Calculated properties

A complex of antisite silicon on the carbon sublattice and chlorine at the carbon position in 4H-SiC (4H, q = +3, C1 defect symmetry) was studied in PBEsol at r²SCAN's lattice, where its mean Si–Si distance (defect Si to 4 neighbours) equals 2.150 Å.

Within RPBE-D3//r²SCAN+rVV10, CF2 on amorphous HfO2 (6.7 F per nm²) (undissociated, 0.84 molecules/nm²) (remark: not checked against measurements; one small patch, and a learned potential made the glass; the surface is metastable, as it has a lower form; at best metastable, as a reacted form is lower in r2SCAN+rVV10; a bond of the surface opens) is found to have a ΔE_ads (negative means binding) of -0.98 eV.

Within r²SCAN with HSE06 band edges + a polaron self-interaction correction, potassium at the zinc position in ZnInGaO4 in R3m, #160 (under the most favourable growth conditions for the dopant, Δμ_K = -2.23 eV and Δμ_Zn = -2.18 eV relative to the elemental phases) (remark: not checked against measurements) is found to have a defect formation energy ΔH_D,q (q = 0, E_F = E_V) of 3.54 eV.

A complex of zinc at a substitutional site and selenium at a substitutional site in diamond cubic Si (charge 0, atom: Zn with 3 Si at 2.33 Å and 1 Se at 2.63 Å, part of the defect) was studied in HSE06 ΔSCF on r²SCAN geometries (remark: such values missed their lab check, which had only other elements; one k-point can split like atoms by about 0.3 eV), where its ΔE_B(Zn 2p) relative to Zn_Si (q = -2) equals 1.05 eV.

Within rev-vdW-DF2, the formation of adsorbed carbon and boron atoms from BC adsorbed on Mo(321) (remark: not checked against measurements) is found to have a reaction energy for separately adsorbed reactants and products of 0.53 eV.

Within HSE, a complex of magnesium at the silicon position and arsenic at the silicon position in quartz (SiO2) in P3221, #154 (charge 0, spin 1/2, about C1 symmetry, nucleus: O with 2 Si at 1.61 to 1.62 Å, 2.62 Å from the atom with the most spin) (remark: HSE06, which gave the structure, may spread the hole too far) is found to have a ¹⁷O HFC principal value A_ii (lowest in magnitude) of -4.56 MHz, a ¹⁷O HFC principal value A_ii (second largest in magnitude) of -4.81 MHz, a ¹⁷O A-tensor eigenvalue of largest magnitude of -13.0 MHz and an A_iso^core(¹⁷O) of 2.03 MHz.

Within r²SCAN, (10-10) cleavage through a layer of substitutional Ga on Al sites in AlN in P63mc, #186 (wurtzite-type, 1 Ga per 4 planar primitive cells (1.62 at./nm²), electrically neutral cell, fracture through the 1.79 Å gap between atomic planes, Al and N in the outermost layer of each face) (remark: not checked against measurements) is found to have a rigid ΔW_sep per Ga atom (doped minus pure crystal) of -0.45 eV, a theoretical cohesive strength for rigid-block separation of 44.1 GPa and a relative change in peak traction with respect to the pure crystal of -1.0 %.

Within RPBE, Rh on Si's site paired with one Si vacancy in Rh2Si in Pnma (remark: the same calculation in r2SCAN missed its lab check on diffusion in compounds; a lower path may exist) is found to have an E_m (∥ a) of 2.38 eV, a Q_a (E_f + E_m), stoichiometric crystal at 300 °C of 4.97 eV, an E_m (∥ a) from the lowest metastable minimum on the path of 2.31 eV, a migration barrier along b of 2.29 eV, an E_f + E_m for diffusion along [010], stoichiometric crystal at 300 °C of 4.88 eV and a migration energy E_m (∥ c) of 2.64 eV.

Within HSE06 at r²SCAN's lattice, a complex of hydrogen at an interstitial site and hydrogen at an interstitial site in cubic GaAs (charge 0, Cs but nearly D2d symmetry, local vibrational mode: the highest of 4, mainly a stretch of H-H) is found to have a harmonic vibrational frequency (64-site supercell, single k-point) of 4128 cm⁻¹.

gaseous Ru(PMe3)⁻ (doublet, anion of: (trimethylphosphine)ruthenium) was studied in ωB97M-V//ωB97X-D3(BJ) (remark: spin-contaminated), where its electronic energy difference E(quartet) − E(doublet) equals 0.20 eV.

Within a mean-field microkinetic model on r²SCAN+rVV10//rev-vdW-DF2 (worse than guessing on published processes), the TiCl4/SiH4 thermal ALD process for TiSi2 on Si-terminated C49 TiSi2(021) (a < c < b setting) (doses: 10 Pa for 2 s then 100 Pa for 10 s, with 5 s purges) (remark: this model missed its lab check; some by-products' volatility is assumed; no growth of TiSi2; that may be false, as this functional puts deposition too far uphill) is found to have a net growth per cycle of silicon at a deposition temperature of 400 °C of -0.033 atoms/nm² and a net growth per cycle of titanium at a deposition temperature of 400 °C of -0.017 atoms/nm².

the gas-phase dissociative electron attachment e⁻ + Ti(MeCp)F3 → TiF3⁻ + MeCp was studied in ωB97M-V//ωB97X-D3(BJ) (remark: not checked against measurements), where its thermochemical threshold E_th(0 K) equals 1.94 eV.

Within r²SCAN-D4//ωB97X-D3(BJ), gaseous CoCp(C2H4)2 (name: (cyclopentadienyl)bis(ethylene)cobalt) (remark: not checked against measurements) is found to have a vertical ionization potential of 6.95 eV.

CH3O(ad) → HCHO(ad) + H(ad) on β-Mo2N(001) (Mo/N-terminated) was studied in r²SCAN+rVV10//rev-vdW-DF2 (remark: not checked against measurements), where its reaction energy for separately adsorbed reactants and products equals -0.34 eV.

one carbon atom introduced into the amorphous Ta4N5 structure (in one cell, at the most stable site, with nearby atoms Ta 1.98, Ta 2.03, Ta 2.24, Ta 2.28, Ta 2.33 Å away, without zero-point energy) was studied in PBEsol on rescaled r²SCAN geometries (remark: not checked against measurements; a learned potential made the glass), where its solution energy at the most stable site (per atom, from diamond) equals -0.10 eV.

Within harmonic transition-state theory on optB88-vdW//rev-vdW-DF2, the decomposition of surface-bound AlHCl to surface-bound AlH and chlorine adatom on W(110) (remark: the same calculation in rev-vdW-DF2 missed its lab check on barriers) is found to have a log10(k_f/s⁻¹) at 200 °C of 6.8, a log10(k_f/s⁻¹) at 300 °C of 7.7, a log10(k_f/s⁻¹) at 400 °C of 8.4 and a log10(k_rev/s⁻¹) at 300 °C, per site at unit coverages of 9.0.

Within r²SCAN+rVV10, layered hexagonal (held flat) AlN with Zn on 8.33% of the cation sites and Si on 8.33% of the cation sites (clamped to the wurtzite phase's (0001) plane at -2% biaxial strain, one quasi-random Al40Zn4Si4N48 cell) (remark: not checked against measurements) is found to have a relative energy (wurtzite film = 0) of 611.2 meV per formula unit.

Within r²SCAN+rVV10 + transition-state theory with a kT/h prefactor, a Ga dangling bond (backed by three As) near the interface of HfO2 on GaAs(110) (1.0 Å into the GaAs from interface 2, the lower (110) face of GaAs against HfO2, total charge 0, reaction: Ga• + H2 → Ga-H + H) (remark: one path at one site in one model; the released atom ends up bonded, not free; not checked against measurements) is found to have a log10(k_f/s⁻¹) with zero-point energy correction at 125 °C of 7.7, a log10(k_f/s⁻¹) with zero-point energy correction at 400 °C of 10.1, a decadic logarithm of the ZPVE-corrected rate constant of the reverse reaction in s⁻¹ at 125 °C of 7.4 and a decadic logarithm of the ZPVE-corrected rate constant of the reverse reaction in s⁻¹ at 400 °C of 9.9.

Within DD-PBE0 on HSE06 geometries, titanium at the silicon position in β-Si3N4 (charge -1, spin 1/2, about Cs symmetry, nucleus: N with 2 Si at 1.67 Å and 1 Ti at 1.94 Å, 1.94 Å from the atom with the most spin) is found to have a ¹⁴N isotropic hyperfine coupling constant of -4.51 MHz, an axial part b of the ¹⁴N hyperfine interaction (A∥ = a_iso + 2b) of -0.69 MHz, a ¹⁴N NQCC of 1.31 MHz and a site spin magnetisation (Voronoi-cell integration) of 0.013 electrons.

An O atom (neighbours Zn at 1.98 Å (which has 4 O), In at 2.11 Å (6 O), In at 2.11 Å (6 O), In at 2.54 Å (7 O); 2.55 Å from the defect) at interstitial H (charge 0; as H on metal; nearest metals Zn at 1.7 Å, Zn at 2.3 Å, Ga at 2.9 Å, Ga at 3.2 Å and Ga at 3.3 Å) in amorphous In-Ga-Zn oxide (In:Ga:Zn = 3:2:1) was studied in LAK on r²SCAN geometries (remark: a learned potential made the glass; the structure isn't a minimum in HSE06; this form is never the stable one in HSE06), where its ¹⁷O a_iso equals -56.8 MHz, its ¹⁷O HFC tensor principal value of least magnitude equals -39.1 MHz, its ¹⁷O HFC tensor principal value of intermediate magnitude equals -39.3 MHz and its ¹⁷O hyperfine coupling A_zz (largest-magnitude principal value) equals -92.1 MHz.

Within ωB97X-D3(BJ), gaseous Cu(OtBu) (name: (tert-butoxo)copper) is found to have a r(Cu-O) of 1.799 Å.

Within PBEsol + Landauer transport, Al_Ru at the asymmetric Σ75 (3 -4 0)/(2 -11 10) GB (θ = 52.2°) in CsCl-structured RuAl (1.5 antisite defects per nm², lowest-energy structure found) (remark: the same calculation in r2SCAN missed its lab check on pure metals' clean boundaries; includes any change in the boundary's own structure) is found to have a solute-induced increase in specific grain boundary resistance of 0.17 fΩ m².

Co(0001) with Al in a quarter of its top layer was studied in RPBE (remark: the added element's arrangement is assumed), where its electron work function equals 4.57 eV.

the gas-phase reaction AlMe2(OMe) → AlMe2 + OMe was studied in a collision-limit estimate on ωB97M(2)//PBE0-D3(BJ) (remark: not checked against measurements), where its upper-bound log10 k(p→∞) at 200 °C, with k in s⁻¹ equals -35.9, its upper-bound log10 k(p→∞) at 300 °C, with k in s⁻¹ equals -26.5 and its upper-bound log10 k(p→∞) at 400 °C, with k in s⁻¹ equals -19.8.

Within scalar-relativistic PBE0, the isolated neutral Cr–Hf diatomic system (most stable electronic state found, E = 0 for the dissociated atoms) (remark: not checked against measurements) is found to have an interaction energy at a separation of 0.3 Å of 9571.4 eV, an interaction energy at a separation of 0.35 Å of 6362.4 eV, an interaction energy at a separation of 0.4 Å of 4315.1 eV, an interaction energy at a separation of 0.45 Å of 2991.6 eV, an interaction energy at a separation of 0.5 Å of 2129.0 eV and an interaction energy at a separation of 0.6 Å of 1146.9 eV.

Si(CH3)3(OC(CH3)(CHC(CH3)(O))) adsorbed on Cu(111) was studied in optB88-vdW//rev-vdW-DF2 (remark: the same calculation in rev-vdW-DF2 missed its lab check), where its binding energy to the surface (negative if bound) equals -1.25 eV and its energy of formation from CH4(g), H2O(g), SiH4(g) and H2(g) equals 4.28 eV.

A C atom (in C3H7Cl2Si; bonded to 2 H, C and Si) of the adsorbed product of the step O-H* + Si(nPr)Cl3 → O-Si(nPr)Cl2* + HCl on hydroxylated alpha-phase Al2O3 (0001) with 15.3 × 10¹⁴ bridging OH groups per cm² (coverage 0.73 × 10¹⁴ cm⁻²) was studied in PBEsol ΔSCF on r²SCAN+rVV10 geometries (remark: its lab check passed, but had no case like this; the product may have lower forms), where its C 1s core-electron binding energy (CEBE) from the adsorbate-free substrate's vacuum level on a scale anchored to one measured line equals 288.47 eV.

The reaction Si-CH3 + HCl → Si-Cl + CH4 of one molecule with one Si-CH3 bond in hydrogenated amorphous silicon carbonitride (SiCN:H) with 39% H (modelled as Si36N22C28H54) (at one 1.87 Å bond picked for a low transition state, with the attacked Si bonded to 1 N and 3 C, and the leaving C to 3 H and 1 Si at angles of 111°, 111° and 112° to the bond) was studied in transition-state theory on r²SCAN+rVV10 (remark: not checked against measurements; the glass is a bond-switching model; may be several orders of magnitude too high; the highest of 2 saddles; a higher saddle may lie on the way; no tunnelling or back reaction), where its log₁₀ k (k in s⁻¹, from the reactant complex, 25 °C) equals -1.5 and its log₁₀ of the pseudo-first-order rate constant per bond in s⁻¹, in equilibrium with gas at 1 bar and 25 °C equals -3.9.

adsorbed WF6 on bare Ta(110) (undissociated, 0.81 molecules/nm²) was studied in vdW-DF2 (remark: the same calculation in r2SCAN+rVV10 missed its lab check; at best metastable, as a reacted form is lower in r2SCAN+rVV10), where its ΔE_ads (negative means binding) equals -1.76 eV.

An O atom (bonded to 1 In, 1 Ga and 2 Zn at 1.95 to 2.20 Å) in amorphous oxide with a metal composition of In:Ga:Zn = 1:3:2 (non-defective cell, melt-quench realization 3) was studied in HSE06 on r²SCAN geometries (remark: such values missed their lab check; a learned potential made the glass), where its ¹⁷O quadrupole coupling constant (C_Q) equals -2.16 MHz.

the gas-phase dissociation SiF2(NHtBu)⁻ → SiF(NHtBu)⁻ + F was studied in ωB97M-V//ωB97X-D3(BJ) (remark: not checked against measurements), where its dissociation energy (T = 0 K) equals 6.58 eV.

Chlorine interstitial migration in ZB InP (path: the lowest for long-range travel, charge +1) was studied in r²SCAN (remark: this method missed its lab check), where its migration barrier at a hydrostatic volumetric strain of -1.5% equals 1.130 eV, its migration barrier at a hydrostatic volumetric strain of +1.5% equals 1.089 eV, its activation energy for migration in the most favorable orientation, (001) biaxial strain of -2% equals 1.092 eV, its activation energy for migration in the most favorable orientation, (001) biaxial strain of +2% equals 1.061 eV, its migration energy at -1% strain under uniaxial stress along [110], most favorable orientation equals 1.115 eV and its migration energy at +1% strain under uniaxial stress along [110], most favorable orientation equals 1.146 eV.